First-principles data

- Pb2Sn6Se7S (Cm): LDA (remark: doubtful: it includes the strain energy of another functional's geometry) formation enthalpy -0.50 eV atom⁻¹
- Rh3Ni4 (I4/mmm): PBEsol formation enthalpy 0.06 eV atom⁻¹
- Hf7TiRu2 (P1): PET-MAD-S 1.6 (machine-learned potential) formation enthalpy -0.30 eV atom⁻¹
- Cs3Rb2CuSb2 (R-3m): mBEEF (remark: doubtful: it includes the strain energy of another functional's geometry) formation enthalpy -0.44 eV atom⁻¹
- CuAgAu2In2Al2Te8 (C2): optB88-vdW (remark: doubtful: it includes the strain energy of another functional's geometry) formation enthalpy -0.17 eV atom⁻¹
- Sr2AlGeAs (P21/m): r2SCAN formation enthalpy -0.85 eV atom⁻¹
- Sn5Si3Ge2 (Cm): TPSS (remark: doubtful: it includes the strain energy of another functional's geometry) formation enthalpy 0.13 eV atom⁻¹
- Ta2AsP (Cm): BLYP (remark: doubtful: it includes the strain energy of another functional's geometry) formation enthalpy -0.54 eV atom⁻¹
- LaAuSTe (R-3m), two-dimensional (2D) nanosheet, 1 layer thick: rVV10 formation enthalpy -1.21 eV atom⁻¹
- Ga3AlPN2As (Pm): PET-OMAD-S (machine-learned potential) formation enthalpy -0.42 eV atom⁻¹
- TiAu9 (C2/m): PBEsol formation enthalpy -0.15 eV atom⁻¹
- IrCuO4 (I41md): PBEsol formation enthalpy -0.70 eV atom⁻¹
- BaMg5Au2 (Immm): LDA (remark: doubtful: it includes the strain energy of another functional's geometry) formation enthalpy -0.44 eV atom⁻¹
- SnSiCo6Ge4 (P6/mmm): HSE06 (remark: doubtful: it includes the strain energy of another functional's geometry) formation enthalpy 0.03 eV atom⁻¹
- Ge4P7N (R3): r2SCAN formation enthalpy 0.17 eV atom⁻¹
- TiCuAg3Al (Amm2): r2SCAN formation enthalpy -0.03 eV atom⁻¹
- ZrTi2Se6 (C2/m), two-dimensional (2D) nanosheet, 1 layer thick: vdW-DF3-opt1 (remark: doubtful: it includes the strain energy of another functional's geometry) formation enthalpy -1.13 eV atom⁻¹
- YNi2Cu (R-3m): PET-OMat-S (machine-learned potential) formation enthalpy -0.27 eV atom⁻¹
- NiPd5InSn (Amm2): r2SCAN formation enthalpy -0.39 eV atom⁻¹
- Al2Mo3W2 (R-3m): PET-OMat-S (machine-learned potential) formation enthalpy -0.05 eV atom⁻¹
- Pt4S2Se3Te3 (Cm): r2SCAN+D3(BJ) formation enthalpy -0.41 eV atom⁻¹
- In3GaAl2N6 (C2): r2SCAN+D3(BJ) formation enthalpy -0.69 eV atom⁻¹
- BaMg6Au4 (P-6m2): LDA (remark: doubtful: it includes the strain energy of another functional's geometry) formation enthalpy -0.57 eV atom⁻¹
- Y4Ga2N (I4/mmm): PBEsol formation enthalpy -0.88 eV atom⁻¹
- Sr4SbTe2Cl (I4/mmm): HSE06 formation enthalpy -1.83 eV atom⁻¹
- Zr3TiAu4In8 (I4/mmm): SOGGA formation enthalpy -0.40 eV atom⁻¹
- Ba2SeTe (Pmmn): r2SCAN formation enthalpy -2.24 eV atom⁻¹
- Sn3Ge5Se8 (Cm): rev-vdW-DF2 formation enthalpy -0.33 eV atom⁻¹
- Ba4Au2O (I4/mmm): MACE-MPA-0 (machine-learned potential) formation enthalpy -1.13 eV atom⁻¹
- NaLiRu2O6 (C2): HSE06 (remark: doubtful: it includes the strain energy of another functional's geometry) formation enthalpy -1.11 eV atom⁻¹
- Sc3Pt2In (P4/mmm): vdW-DF2 (remark: doubtful: it includes the strain energy of another functional's geometry) formation enthalpy -0.93 eV atom⁻¹
- Ta4Nb4Pb (Imm2): HSE06 formation enthalpy 0.02 eV atom⁻¹